1. TiN (100), bare, reaction Ru(tmm)(CO)3 → Ru(tmm)(CO)2* + CO* (Ru(tmm)(CO)3 = tricarbonyl(trimethylenemethane)ruthenium) at a full inhibitor layer of CF3COOH (bound by CF3COOH → C2O2F3* + ½ H2; 5.6 per nm²), less one molecule per cell,, 1.78 nm² periodic slab, gas held at 10 Pa: transition-state theory on optB88-vdW//r2SCAN+rVV10 (remark: not checked against measurements; from a constrained structure, not a true saddle; with estimated vibrations) lg(k_rev/s⁻¹), T = 250 °C 10.9
2. clean (110) facet of W, reaction Ta(NMe2)5 → Ta(NMe2)4* + NMe2* (Ta(NMe2)5 = pentakis(dimethylamido)tantalum), 1.13 nm² periodic slab, gas held at 10 Pa: transition-state theory on optB88-vdW//r2SCAN+rVV10 (remark: r2SCAN+rVV10 missed its lab check on sticking probabilities) lg(k_rev/s⁻¹), T = 250 °C -4.1, decadic logarithm of the reaction probability per incident molecule at 250 °C 0.0
3. non-crystalline HfO2 with 6.7 surface OH groups per square nanometer, reaction O-H* + Hf(OtBu)4 → O-Hf(OtBu)3* + tBuOH (Hf(OtBu)4 = tetrakis(tert-butoxo)hafnium) at a full inhibitor layer of (dimethylamino)trimethylsilane (bound by SiMe3(NMe2) + H* → SiC3H9* + C2H7N; 2.5 per nm²), 1.19 nm² periodic slab, gas held at 10 Pa: transition-state theory on optB88-vdW//r2SCAN+rVV10 (remark: not checked against measurements; a surface atom is drawn up, over an unknown barrier; from a constrained structure, not a true saddle; one patch of a glass that a learned potential made; the top may be a constrained point on the way into the layer; with estimated vibrations) lg(k_rev/s⁻¹), T = 250 °C 10.1, decadic logarithm of the reaction probability per incident molecule at 250 °C -11.6
4. clean (111) facet of Cu, reaction C6H13S* → C6H13* + S* at a full inhibitor layer of hexanethiol (bound by HexSH → C6H13S* + ½ H2; 6.1 per nm²), A = 1.48 nm² per cell: transition-state theory on r2SCAN+rVV10 (remark: this method missed its lab check on layers' densities and losses; the products may lie far above their lowest places) lg(k_rev/s⁻¹), T = 250 °C 12.0
5. non-crystalline SiO2 with 4.1 surface OH groups per square nanometer, reaction O-H* + Hf(MeCp)2Me2 → O-Hf(MeCp)2Me* + CH4 (Hf(MeCp)2Me2 = dimethylbis(methylcyclopentadienyl)hafnium) at a full inhibitor layer of (dimethylamino)trimethylsilane (bound by SiMe3(NMe2) + H* → SiC3H9* + C2H7N; 2.8 per nm²), 1.45 nm² periodic slab, gas held at 10 Pa: transition-state theory on rev-vdW-DF2//r2SCAN+rVV10 (remark: not checked against measurements; a spectator ligand has slipped on or left its metal; from a constrained structure, not a true saddle; one patch of a glass that a learned potential made; the slab has a lower form; with estimated vibrations) lg(k_rev/s⁻¹), T = 250 °C 3.8
6. bare Mo(110), reaction [C4H10N]* + MoCl5 → Cl* + [C4H10N]MoCl4* at a full inhibitor layer of butylamine (bound by BuNH2 → C4H10N* + ½ H2; 5.9 per nm²), less one molecule per cell,, 1.54 nm² cell, gas at 10 Pa: transition-state theory on rev-vdW-DF2//r2SCAN+rVV10 (remark: not checked against measurements; from a constrained structure, not a true saddle; its electronic state is in doubt; the top may be a constrained point on the way into the layer; with estimated vibrations) lg(k_rev/s⁻¹), T = 400 °C -8.5
7. clean (0001) facet of Ru, reaction EtI → C2H4* + I* + H* (in which further bonds part too; EtI = iodoethane), 1.01 nm² periodic slab, gas held at 10 Pa: transition-state theory on rev-vdW-DF2//r2SCAN+rVV10 (remark: this method missed its lab check on sticking probabilities; a lower path may exist; a structure isn't fully relaxed; its electronic state is in doubt; other bonds change too) lg(k_rev/s⁻¹), T = 250 °C -6.5
8. Si(100)-(2×1), with one Cl on each dimer atom, reaction HfCl4 → HfCl4 (which only trades Cl with the surface, and is left with no bond to it), 1.18 nm² cell, gas at 10 Pa: transition-state theory on optB88-vdW//r2SCAN+rVV10 (remark: r2SCAN+rVV10 missed its lab check on sticking probabilities; a product has no bond to the surface, and might desorb) lg(k_rev/s⁻¹), T = 250 °C 3.7